Formula	Case	Functional	Remark	Stable charge with the Fermi level at the VBM of monoclinic HfO2 [e]	Stable charge with the Fermi level at the CBM of monoclinic HfO2 [e]
O vacancy near the interface of monoclinic-phase HfO2(001) on an amorphous SiO2 layer	6.2 Å from interface 1 in a-SiO2, coordinated by 2 Si	DFT-HSE06	one site in one model; shallow levels aren't counted; includes a wider rearrangement of the stack	2	0.00